DFT results

Calculations on an In atom (bonded to 5 O; to 4 O without the defect; 3.53 Å from the defect) at interstitial H (charge -1; as H on metal; nearest metals Ga at 1.5 Å, Ga at 2.6 Å, Ga at 2.9 Å, In at 2.9 Å and In at 3.3 Å) in amorphous In-Ga oxide (In:Ga = 2:1) with r²SCAN (remark: not checked against measurements; a learned potential made the glass; usually not the lowest form at this charge; includes a lasting rearrangement of the glass; without the cell's charged background, about 0.2 eV higher per unit of positive charge; with the core hole its sign may differ) yield an In 1s BE shift (initial state only) vs. mean In BE of the defect-free film of -0.27 eV and an In 1s binding energy shift in the initial-state approximation, relative to the same atom without the defect of -0.35 eV. With r²SCAN, we obtain for an In atom (bonded to 5 O; 3.72 Å from the defect) at an O vacancy holding one H (charge +1; as H on metal; the missing O was bonded to 3 In and 1 Zn; nearest metals Zn at 1.7 Å, In at 2.2 Å, In at 2.5 Å, In at 2.6 Å and In at 3.4 Å) in non-crystalline In–Ga–Zn oxide with [In]:[Ga]:[Zn] = 3:1:2 (remark: not checked against measurements; a learned potential made the glass; includes a lasting rearrangement of the glass; without the cell's charged background, about 0.2 eV higher per unit of positive charge; with the core hole its sign may differ) an In 1s BE shift (initial state only) vs. mean In BE of the defect-free film of 0.44 eV and an In 1s binding energy shift in the initial-state approximation, relative to the same atom without the defect of -0.10 eV. Calculations on an In atom (bonded to 6 O; to 5 O without the defect; 2.55 Å from the defect) at interstitial H (charge -1; as a hydroxyl; nearest metals Ga at 2.5 Å, In at 2.6 Å, Ga at 2.6 Å, In at 2.8 Å and Ga at 2.9 Å) in amorphous In-Ga mixed oxide with a molar In-to-Ga ratio of 1:2 with r²SCAN (remark: not checked against measurements; a learned potential made the glass; metals trap two of the electrons, and in HSE06 such forms are almost never as stable as charge +1; includes a lasting rearrangement of the glass; without the cell's charged background, about 0.2 eV higher per unit of positive charge; with the core hole its sign may differ) yield an In 1s BE shift (initial state only) vs. mean In BE of the defect-free film of -0.45 eV and an In 1s binding energy shift in the initial-state approximation, relative to the same atom without the defect of -0.32 eV. With r²SCAN, we obtain for an In atom (bonded to 5 O; 3.61 Å from the defect) at interstitial H (charge -1; as a hydroxyl; nearest metals In at 2.6 Å, In at 2.7 Å, In at 2.8 Å, In at 2.9 Å and In at 3.1 Å) in amorphous In-Ga mixed oxide with a molar In-to-Ga ratio of 3:1 (remark: not checked against measurements; a learned potential made the glass; it may ionize in a larger cell; metals trap two of the electrons, and in HSE06 such forms are almost never as stable as charge +1; without the cell's charged background, about 0.2 eV higher per unit of positive charge; with the core hole its sign may differ) an In 1s BE shift (initial state only) vs. mean In BE of the defect-free film of 0.18 eV and an In 1s binding energy shift in the initial-state approximation, relative to the same atom without the defect of 0.20 eV. Calculations on an In atom (bonded to 6 O; 3.12 Å from the defect) at interstitial H (charge +1; as a hydroxyl; nearest metals Ga at 2.3 Å, Zn at 2.5 Å, In at 2.7 Å, Ga at 2.7 Å and Zn at 2.8 Å) in non-crystalline In–Ga–Zn oxide with [In]:[Ga]:[Zn] = 2:1:1 with r²SCAN (remark: not checked against measurements; a learned potential made the glass; without the cell's charged background, about 0.2 eV higher per unit of positive charge; with the core hole its sign may differ) yield an In 1s BE shift (initial state only) vs. mean In BE of the defect-free film of -0.34 eV and an In 1s binding energy shift in the initial-state approximation, relative to the same atom without the defect of 0.10 eV. With r²SCAN, we obtain for an In atom (bonded to 5 O; 2.94 Å from the defect) at interstitial H (charge -1; as H on metal; nearest metals In at 1.7 Å, Ga at 2.9 Å, In at 2.9 Å, Ga at 3.4 Å and Ga at 3.5 Å) in low-density non-crystalline InGaZnO4 (mass density 5.53 g/cm³) (remark: not checked against measurements; a learned potential made the glass; usually not the lowest form at this charge; includes a lasting rearrangement of the glass; without the cell's charged background, about 0.2 eV higher per unit of positive charge; with the core hole its sign may differ) an In 1s BE shift (initial state only) vs. mean In BE of the defect-free film of 0.51 eV and an In 1s binding energy shift in the initial-state approximation, relative to the same atom without the defect of 0.09 eV. With r²SCAN, we obtain for an In atom (bonded to 5 O; 3.45 Å from the defect) at interstitial H (charge +1; as a hydroxyl; nearest metals Zn at 2.5 Å, Zn at 2.5 Å, Zn at 2.6 Å, Zn at 2.7 Å and Ga at 3.2 Å) in non-crystalline In–Ga–Zn oxide with [In]:[Ga]:[Zn] = 1:1:4 (remark: not checked against measurements; a learned potential made the glass; without the cell's charged background, about 0.2 eV higher per unit of positive charge; with the core hole its sign may differ) an In 1s BE shift (initial state only) vs. mean In BE of the defect-free film of 0.15 eV and an In 1s binding energy shift in the initial-state approximation, relative to the same atom without the defect of 0.16 eV. Calculations on an In atom (bonded to 5 O; 3.28 Å from the defect) at interstitial H (charge +1; as a hydroxyl; nearest metals Ga at 2.5 Å, Ga at 2.6 Å, In at 2.9 Å, In at 3.3 Å and Zn at 3.5 Å) in non-crystalline In–Ga–Zn oxide with [In]:[Ga]:[Zn] = 1:3:2 with r²SCAN (remark: not checked against measurements; a learned potential made the glass; without the cell's charged background, about 0.2 eV higher per unit of positive charge; with the core hole its sign may differ) yield an In 1s BE shift (initial state only) vs. mean In BE of the defect-free film of 0.01 eV and an In 1s binding energy shift in the initial-state approximation, relative to the same atom without the defect of -0.07 eV. Calculations on an In atom (bonded to 6 O; to 5 O without the defect; 2.94 Å from the defect) at an O vacancy holding two H (charge +2; as one H on metal and a hydroxyl; the missing O was bonded to 3 In; nearest metals In at 2.0 Å, In at 2.3 Å, In at 2.6 Å, In at 2.9 Å and In at 3.3 Å) in non-crystalline In–Ga–Zn oxide with [In]:[Ga]:[Zn] = 5:1:6 with r²SCAN (remark: not checked against measurements; a learned potential made the glass; without the cell's charged background, about 0.2 eV higher per unit of positive charge; with the core hole its sign may differ) yield an In 1s BE shift (initial state only) vs. mean In BE of the defect-free film of 0.32 eV and an In 1s binding energy shift in the initial-state approximation, relative to the same atom without the defect of 0.12 eV. With r²SCAN, we obtain for an In atom (bonded to 6 O; 3.91 Å from the defect) at interstitial H (charge +1; as a hydroxyl; nearest metals In at 2.3 Å, In at 2.5 Å, In at 2.6 Å, Ga at 2.6 Å and In at 3.2 Å) in non-crystalline In–Ga–Zn oxide with [In]:[Ga]:[Zn] = 5:1:3 (remark: not checked against measurements; a learned potential made the glass; without the cell's charged background, about 0.2 eV higher per unit of positive charge; with the core hole its sign may differ) an In 1s BE shift (initial state only) vs. mean In BE of the defect-free film of 0.43 eV and an In 1s binding energy shift in the initial-state approximation, relative to the same atom without the defect of 0.04 eV. Calculations on an In atom (bonded to 6 O; 2.65 Å from the defect) at an O vacancy holding one H (charge +1; as H on metal; the missing O was bonded to 1 In and 2 Ga; nearest metals Ga at 2.1 Å, Ga at 2.4 Å, In at 2.7 Å, Zn at 3.2 Å and Zn at 3.2 Å) in non-crystalline In–Ga–Zn oxide with [In]:[Ga]:[Zn] = 2:1:2 with r²SCAN (remark: not checked against measurements; a learned potential made the glass; without the cell's charged background, about 0.2 eV higher per unit of positive charge; with the core hole its sign may differ) yield an In 1s BE shift (initial state only) vs. mean In BE of the defect-free film of 0.04 eV and an In 1s binding energy shift in the initial-state approximation, relative to the same atom without the defect of 0.38 eV. With r²SCAN, we obtain for an In atom (bonded to 5 O; 3.37 Å from the defect) at interstitial H (charge -1; as H on metal; nearest metals In at 1.8 Å, In at 2.0 Å, In at 2.9 Å, In at 3.0 Å and Ga at 3.0 Å) in non-crystalline In–Ga–Zn oxide with [In]:[Ga]:[Zn] = 4:1:1 (remark: not checked against measurements; a learned potential made the glass; usually not the lowest form at this charge; without the cell's charged background, about 0.2 eV higher per unit of positive charge; with the core hole its sign may differ) an In 1s BE shift (initial state only) vs. mean In BE of the defect-free film of -0.34 eV and an In 1s binding energy shift in the initial-state approximation, relative to the same atom without the defect of -0.13 eV. With r²SCAN, we obtain for an In atom (bonded to 5 O; 2.97 Å from the defect) at an O vacancy (charge 0; the missing O was bonded to 1 In and 2 Zn; nearest metals In at 1.2 Å, Zn at 2.3 Å, Zn at 2.4 Å, In at 3.0 Å and Zn at 3.1 Å) in non-crystalline In–Ga–Zn oxide with [In]:[Ga]:[Zn] = 2:1:3 (remark: not checked against measurements; a learned potential made the glass; includes a lasting rearrangement of the glass; with the core hole its sign may differ) an In 1s BE shift (initial state only) vs. mean In BE of the defect-free film of 0.23 eV and an In 1s binding energy shift in the initial-state approximation, relative to the same atom without the defect of 0.14 eV. With r²SCAN, we obtain for an In atom (neighbours O at 2.03, 2.14, 2.34 and 2.59 Å; H at 1.73 Å; nearest metal Zn at 3.16 Å; 1.73 Å from the defect) at an O vacancy holding one H (charge -1; as H on metal; the missing O was bonded to 1 In and 2 Zn; nearest metals Zn at 1.8 Å, In at 2.1 Å, Zn at 2.8 Å, Zn at 2.8 Å and Zn at 3.0 Å) in non-crystalline In–Ga–Zn oxide with [In]:[Ga]:[Zn] = 1:3:6 (remark: not checked against measurements; a learned potential made the glass; it may ionize in a larger cell; metals trap two of the electrons, and in HSE06 such forms are almost never as stable as charge +1; without the cell's charged background, about 0.2 eV higher per unit of positive charge; with the core hole its sign may differ) an In 1s BE shift (initial state only) vs. mean In BE of the defect-free film of 0.28 eV and an In 1s binding energy shift in the initial-state approximation, relative to the same atom without the defect of 0.16 eV. With r²SCAN, we obtain for an In atom (neighbours O at 2.02, 2.05, 2.09 and 2.13 Å; nearest metal In at 3.22 Å; 2.42 Å from the defect) at an O vacancy (charge +2; the missing O was bonded to 3 In; nearest metals In at 2.2 Å, In at 2.4 Å, In at 2.6 Å, In at 3.2 Å and Zn at 3.3 Å) in amorphous In-Zn mixed oxide with a molar In-to-Zn ratio of 2:1 (remark: not checked against measurements; a learned potential made the glass; without the cell's charged background, about 0.2 eV higher per unit of positive charge; with the core hole its sign may differ) an In 1s BE shift (initial state only) vs. mean In BE of the defect-free film of 0.43 eV and an In 1s binding energy shift in the initial-state approximation, relative to the same atom without the defect of 0.54 eV. Calculations on an In atom (bonded to 5 O and 1 H; to 6 O without the defect; 2.16 Å from the defect) at an O vacancy holding two H (charge 0; as two H on metals; the missing O was bonded to 4 In; nearest metals In at 2.1 Å, In at 2.2 Å, In at 2.6 Å, In at 2.6 Å and In at 3.3 Å) in non-crystalline In–Ga–Zn oxide with [In]:[Ga]:[Zn] = 4:2:3 with r²SCAN (remark: not checked against measurements; a learned potential made the glass; with the core hole its sign may differ) yield an In 1s BE shift (initial state only) vs. mean In BE of the defect-free film of -0.31 eV and an In 1s binding energy shift in the initial-state approximation, relative to the same atom without the defect of 0.43 eV.